formula  symmetry  system  theory  remark  result
Al5PAs2Sb2  Imm2  -  PBEsol  doubtful  average high-frequency dielectric constant 10.50; n∞ (orientational average) 3.240
WCu5  R32, #155  in the WPt5 lattice  r²SCAN  -  spin polarization P close to the Fermi level 25.65 %; highest spin moment of any atom 1.138 μB
Rh2ZnAl  Fm-3m, #225  -  r²SCAN  -  volume per atom 13.2 Å3/atom
ordered AlAs0.8Sb0.2  I-4, #82  uniaxial strain ∥ [001]: +1.6%, transverse dimensions constant  r²SCAN  -  strain energy Es 2.087 meV atom⁻¹; tension-positive uniaxial stress 1.737 GPa
TiHf  P4/mmm  -  HSE06  -  calculated band gap Eg 0.00 eV
CaVBr5Cl  P1, #1  -  HSE06  -  calculated band gap Eg 1.65 eV
KNa2BiBr6  R3, #146  (0001)-plane biaxial strain: +0.8%  HSE06  -  lattice strain perpendicular to the (0001) planes -0.837 %
platinum manganese  Pmma, #51  -  PBEsol  not the ground state  ΔEf -0.21 eV atom⁻¹